Computed values

crystal	space group	system	measured	theory	remark	result
TaWMoSi6	Cm	shear strain of +4.5% between the [100] and [010] directions	-	r2SCAN	-	N(E) within ~0.2 eV of EF 0.240 states/eV per atom
CNTS	I-4	(001) in-plane biaxial strain of -1.5%	-	PBEsol	-	N(E) within ~0.2 eV of EF 0.705 states/eV per atom; DOS spin polarization near EF -5.47 %; largest local spin magnetic moment μ_spin 0.152 μ_B; strain energy Es 1.877 meV atom⁻¹; average in-plane stress (tensile positive) -1.051 GPa
Co2Ni2GeSi3	Pm	-2% strain applied along the [001] axis	-	PBEsol	-	N(E) within ~0.2 eV of EF 0.332 states/eV per atom; strain energy Es 2.420 meV atom⁻¹; axial stress under uniaxial loading (tensile positive) -3.158 GPa
AuSbSe2	P4mm	-	-	r2SCAN+D3(BJ)	doubtful	N(E) within ~0.2 eV of EF 0.254 states/eV per atom
Hf2TiC3	P-3m1	(0001) in-plane biaxial strain of +1.5%	-	LAK	-	N(E) within ~0.2 eV of EF 0.121 states/eV per atom
TiMoS2Te2	P3m1	-	-	PBEsol	-	N(E) within ~0.2 eV of EF 0.431 states/eV per atom
Ni3Cu3Sn2	Pm	-2% strain applied along the [100] axis	-	PBEsol	-	N(E) within ~0.2 eV of EF 0.483 states/eV per atom; strain energy Es 1.992 meV atom⁻¹; axial stress under uniaxial loading (tensile positive) -2.474 GPa
B2 TiFe	-	-	-	WC	-	N(E) within ~0.2 eV of EF 0.292 states/eV per atom; mean Fermi velocity ⟨vF⟩ 4.611 10⁵ m/s
L12 Pt3Sn	Pm-3m	at 5 GPa	-	PBEsol	-	N(E) within ~0.2 eV of EF 0.296 states/eV per atom; mean Fermi velocity ⟨vF⟩ 3.170 10⁵ m/s
HfNi6Al	P4/mmm	-	-	r2SCAN	doubtful	N(E) within ~0.2 eV of EF 0.617 states/eV per atom
CaOsS3	I4/mcm	-	-	BLYP	-	N(E) within ~0.2 eV of EF 0.739 states/eV per atom
NbNiGe2Si2	F222	at the lattice parameters of HfNiGe2Si2	-	PBE	-	N(E) within ~0.2 eV of EF 0.633 states/eV per atom
FeZrPTe2	-	2D form	-	WC	doubtful	N(E) within ~0.2 eV of EF 0.518 states/eV per atom
MoMn	R-3m	-	-	PBE	not the ground state	N(E) within ~0.2 eV of EF 1.225 states/eV per atom; mean Fermi velocity ⟨vF⟩ 3.926 10⁵ m/s; DOS spin polarization near EF 5.08 %; largest local spin magnetic moment μ_spin 1.852 μ_B
SrPd	Cmcm	-	-	LDA	-	N(E) within ~0.2 eV of EF 0.288 states/eV per atom
W2GeSi3	Cm	+1% strain applied along the [001] axis	-	PBEsol	-	N(E) within ~0.2 eV of EF 0.115 states/eV per atom; strain energy Es 1.537 meV atom⁻¹; axial stress under uniaxial loading (tensile positive) 3.620 GPa
WC	Cmcm	on the lattice of WB	-	LAK	-	N(E) within ~0.2 eV of EF 0.371 states/eV per atom; mean Fermi velocity ⟨vF⟩ 7.079 10⁵ m/s
TiNbSi2	Cmmm	(001) in-plane biaxial strain of +2.4%	-	PBEsol	-	N(E) within ~0.2 eV of EF 0.518 states/eV per atom; strain energy Es 9.761 meV atom⁻¹; average in-plane stress (tensile positive) 4.543 GPa
TaSnTe4	P2/m	-	-	r2SCAN	-	N(E) within ~0.2 eV of EF 0.367 states/eV per atom
GaAl2N2As	P3m1	-	-	revPBE	doubtful	N(E) within ~0.2 eV of EF 0.169 states/eV per atom
TaNbCN	Pm	+3% uniaxial strain along [100], other dimensions held	-	PBE	-	N(E) within ~0.2 eV of EF 0.587 states/eV per atom; strain energy Es 8.838 meV atom⁻¹; axial stress under uniaxial loading (tensile positive) 6.923 GPa
LiPtCd2	Fm-3m	-	-	optB86b-vdW	-	N(E) within ~0.2 eV of EF 0.325 states/eV per atom; mean Fermi velocity ⟨vF⟩ 10.26 10⁵ m/s
Sc2Ga2As3N	I4/mmm	-	-	PBEsol+SOC	-	N(E) within ~0.2 eV of EF 0.189 states/eV per atom
L12 Fe3Pt	Pm-3m	-	ordered moment 2.7 μB (Cu3Au type, for Fe, 4.2 K, atomically ordered)	PBE	-	N(E) within ~0.2 eV of EF 1.062 states/eV per atom; mean Fermi velocity ⟨vF⟩ 3.227 10⁵ m/s; DOS spin polarization near EF -59.25 %; largest local spin magnetic moment μ_spin 2.768 μ_B